Crystal, Space group, Functional, Result
rhombohedral Bi2Se3, R-3m, r²SCAN+rVV10, minimum Bi–Se interatomic distance 2.85 Å
zinc-blende CdSe, -, r²SCAN+rVV10, minimum Cd–Se interatomic distance 2.64 Å
CsScCl3, P63/mmc, r²SCAN+rVV10, minimum Sc–Cl interatomic distance 2.58 Å; minimum Cs–Cl interatomic distance 3.65 Å
HgAlCl4, P-1, r²SCAN+rVV10, minimum Al–Cl interatomic distance 2.13 Å; minimum Hg–Cl interatomic distance 2.54 Å
spinel Cr₂CuSe₄, -, r²SCAN, minimum Cu–Se interatomic distance 2.37 Å; minimum Cr–Se interatomic distance 2.52 Å
ZrBa₆O₈, "Fm3̄m, cubic", r²SCAN, minimum Zr–O interatomic distance 2.16 Å; minimum Ba–O interatomic distance 2.69 Å
Gd₇O₁₂, "R3̄, rhombohedral", r²SCAN, minimum Gd–O interatomic distance 2.24 Å
Nd₂O₂Se, "P3̄m1, trigonal", r²SCAN, minimum Nd–O interatomic distance 2.37 Å; minimum Nd–Se interatomic distance 3.08 Å
ordered CdSn₀.₅Si₀.₅P₂, "I4̄, tetragonal", r²SCAN, minimum Si–P interatomic distance 2.26 Å; minimum Sn–P interatomic distance 2.52 Å; minimum Cd–P interatomic distance 2.56 Å
α-FeF₃, -, r²SCAN+U, minimum Fe–F interatomic distance 1.93 Å
RuMoP, "Pnma, orthorhombic", r²SCAN, minimum Ru–P interatomic distance 2.30 Å; minimum Mo–P interatomic distance 2.45 Å
Bi2Ga4O9, Pbam, r²SCAN, minimum Ga–O interatomic distance 1.80 Å; minimum Bi–O interatomic distance 2.14 Å
NiTl₂I₄Br₂, "C2/m, monoclinic", r²SCAN+U+rVV10, minimum Ni–Br interatomic distance 2.52 Å; minimum Ni–I interatomic distance 2.76 Å; minimum Tl–Br interatomic distance 3.20 Å
SbPS, "P1, triclinic", r²SCAN+rVV10, minimum P–S interatomic distance 2.12 Å; shortest P–P distance 2.23 Å; minimum Sb–S interatomic distance 2.46 Å
monoclinic CuF2, P21/c, r²SCAN, minimum Cu–F interatomic distance 1.90 Å
Cu₂SiTe₃, "Imm2, orthorhombic", r²SCAN+rVV10, minimum Si–Te interatomic distance 2.51 Å; minimum Cu–Te interatomic distance 2.53 Å
chalcopyrite MgSiP₂, -, r²SCAN, minimum Si–P interatomic distance 2.25 Å; minimum Mg–P interatomic distance 2.54 Å
UTeS, "Pnma, orthorhombic", r²SCAN, minimum U–S interatomic distance 2.79 Å; minimum U–Te interatomic distance 3.22 Å
SnRhLa, "P6̄2m, hexagonal", r²SCAN, minimum Rh–Sn interatomic distance 2.80 Å; minimum La–Rh interatomic distance 3.10 Å
Sr(ClO₄)₂·4H₂O, "P1̄, triclinic", r²SCAN+rVV10, minimum H–O interatomic distance 0.96 Å; minimum Cl–O interatomic distance 1.43 Å; minimum Sr–O interatomic distance 2.52 Å
Sc₅SiTe₄, "I4/m, tetragonal", r²SCAN, minimum Sc–Si interatomic distance 2.60 Å; minimum Sc–Te interatomic distance 2.91 Å
Ni₂₁Ge₂B₆, "Fm3̄m, cubic", r²SCAN, minimum Ni–B interatomic distance 2.06 Å; minimum Ni–Ge interatomic distance 2.35 Å; shortest Ni–Ni distance 2.40 Å
BaC₂O₂N₂, "R3̄c, rhombohedral", r²SCAN, minimum C–O interatomic distance 1.29 Å; minimum C–N interatomic distance 1.35 Å; minimum Ba–O interatomic distance 2.68 Å
BiSbO3, Pnnm, r²SCAN+rVV10, minimum Sb–O interatomic distance 1.93 Å; minimum Bi–O interatomic distance 2.08 Å